* AlZnPt₂ (P4/mmm), (103)-oriented surface: DFT (r2SCAN) surface energy 1.3 J/m²